PbSi₅ (No. 12); MACE-MPA-0 (machine-learned potential); arithmetic mean of the Voigt and Reuss shear moduli 28.79 GPa; Young's modulus (Voigt–Reuss–Hill average) 75.80 GPa; Hill-averaged Poisson ratio 0.317; longitudinal wave speed c_L in a polycrystal 5.100 km s⁻¹; isotropic aggregate V_S 2.642 km s⁻¹; Debye temperature Θ_D from the average sound velocity 308.1 K
AuInAg (No. 166); GGA-PBEsol; cell volume per atom 21.4 Å³/atom
In₂Al₂N₃As (No. 25); optB88-vdW; electronic density of states near the Fermi level (within about 0.2 eV) 0.121 states/eV per atom
Al₂BP₃ (No. 119); r²SCAN; cell volume per atom 17.4 Å³/atom
WFe₃Si₂ (No. 123); MS-B86bl; cell volume per atom 11.1 Å³/atom
MoAg₂Cu (No. 139); r²SCAN (remark: without LO-TO splitting); highest Γ-point phonon frequency 222 cm^-1
Ti₄IrZn₃ (No. 123); PET-OMat-S (machine-learned potential); min. optical phonon freq. at Γ (imag. as negative) 47.43 cm^-1
HfRhNiSn (F-43m); SevenNet-0 (machine-learned potential); min. optical phonon freq. at Γ (imag. as negative) 39.63 cm^-1
La₃YO (No. 221), at 2 GPa; r²SCAN+SOC; cell volume per atom 27.0 Å³/atom
ordered ScTe₀.₅Se₁.₅ (No. 1), -4.5% biaxial strain in the (010) plane, other dimensions held; r²SCANh; calculated energy gap 0.72 eV
CsNa₂P (No. 160); DFT-LDA; cell volume per atom 32.0 Å³/atom
Ba₂CoAl (No. 160); r²SCAN (remark: without LO-TO splitting); highest Γ-point phonon frequency 275 cm^-1
Hf3Si2 (P4/mbm), -2% biaxial strain in the (110) plane; OFR2; cell volume per atom 17.2 Å³/atom
CeCuGe (P63/mmc), -0.8% biaxial strain in the (0001) plane; AM05+SOC; calculated energy gap 0.00 eV
Ca2AsI (R-3m); DFT-LDA; arithmetic mean of the Voigt and Reuss shear moduli 23.76 GPa; Young's modulus (Voigt–Reuss–Hill average) 59.02 GPa; single-crystal elastic constant C11 76.80 GPa; single-crystal elastic constant C12 22.42 GPa; single-crystal elastic constant C13 22.56 GPa
ZnSiN₂ (No. 122), at 4.5 GPa; HSE06+BSE; n at 589 nm including e–h interaction 2.323 [measured: ZnSiN2 (Pna21): refractive index = 2.18 (film, at 676.4 nm, in the basal plane, TM guided mode, assumed to be n_y)]
K₃AuS₂ (No. 167); GGA-PBEsol; arithmetic mean of the Voigt and Reuss shear moduli 9.65 GPa; Young's modulus (Voigt–Reuss–Hill average) 25.21 GPa; single-crystal elastic constant C11 31.69 GPa; single-crystal elastic constant C12 14.90 GPa; single-crystal elastic constant C13 14.86 GPa; single-crystal elastic constant C33 44.49 GPa
CsKRb2Mg4P4 (I4mm), -1% biaxial strain in the (100) plane; GGA-PBEsol; static dielectric constant 11.4
MgHfF₆ (No. 12), on the lattice of MgTiF6; r²SCAN (remark: without LO-TO splitting); highest Γ-point phonon frequency 678 cm^-1
Hf₂WNi (No. 123); HSE; electronic density of states near the Fermi level (within about 0.2 eV) 0.621 states/eV per atom; avg. Fermi velocity v_F 5.294 10⁵ m/s
ordered Hf₀.₅Ti₀.₅GaSb (No. 74); r²SCAN; cell volume per atom 20.3 Å³/atom
Zn₆SeTe₅ (No. 115); PET-OMat-S (machine-learned potential); cell volume per atom 28.5 Å³/atom
IrO2 (P42/mnm); r²SCAN; E_f -0.95 eV per atom [measured: formation enthalpy = -58 kcal/mol (298 K)]
Au2In3Sn (R3m); PET-OMAD-S (machine-learned potential); arithmetic mean of the Voigt and Reuss shear moduli 12.31 GPa; Young's modulus (Voigt–Reuss–Hill average) 34.81 GPa; single-crystal elastic constant C11 84.02 GPa; single-crystal elastic constant C12 59.73 GPa; single-crystal elastic constant C13 59.63 GPa; single-crystal elastic constant C33 83.37 GPa
Nb₂MoCo (No. 123), +3.6% uniaxial strain along [001]; SevenNet-l3i5 (machine-learned potential); strain-induced change in total energy 4.088 meV per atom; σ (uniaxial, tension positive) 2.171 GPa
Pb2Cd2SSe3 (Pm); mTASK; effective mass of electrons 0.21 m_e
SrMg6In2 (P4/mmm); r²SCAN; min. optical phonon freq. at Γ (imag. as negative) 65.12 cm^-1
PdTl₂Br₆ (No. 225); DFT-LDA (remark: doubtful: it includes the strain energy of another functional's geometry); E_f -0.77 eV per atom
Ba₂TiSnS₆ (No. 148); PET-OMat-S (machine-learned potential); frequency of the highest optical mode at Γ in the computed cell 343.7 cm^-1
MoSi2-type Au2Al (I4/mmm), +0.5% biaxial strain in the (001) plane; HSE; cell volume per atom 16.5 Å³/atom
MgLaAuGe₂ (No. 119); HSE; electronic density of states near the Fermi level (within about 0.2 eV) 0.385 states/eV per atom
Yb₄Sb₂O (No. 139), on the lattice of Eu4Sb2O; r²SCAN (remark: 4f levels left out); calculated energy gap 1.08 eV